{"compound": "Tl2Ti3VO9 (thallium titanium vanadium oxide)", "space_group": "C2/m", "method": "PBE+U", "net magnetic moment [μB per atom]": 0.07}